DFT results

[r²SCAN] AuGeP (space group C2): rms vibrational amplitude of Au in the a direction at 298 K = 0.083 Å, rms vibrational amplitude of Au in the b direction at 298 K = 0.069 Å, rms thermal displacement of Au atoms parallel to c at 298 K = 0.067 Å, rms vibrational amplitude of Ge in the a direction at 298 K = 0.086 Å, rms vibrational amplitude of Ge in the b direction at 298 K = 0.072 Å, rms thermal displacement of Ge atoms parallel to c at 298 K = 0.069 Å
[r²SCAN] monoclinic CdCu2GeS3Te (space group Cm): rms vibrational amplitude of Ge in the a direction at 298 K = 0.091 Å, rms vibrational amplitude of Ge in the b direction at 298 K = 0.095 Å, rms thermal displacement of Ge atoms parallel to c at 298 K = 0.090 Å, rms vibrational amplitude of Te in the a direction at 298 K = 0.099 Å, rms vibrational amplitude of Te in the b direction at 298 K = 0.106 Å, rms thermal displacement of Te atoms parallel to c at 298 K = 0.108 Å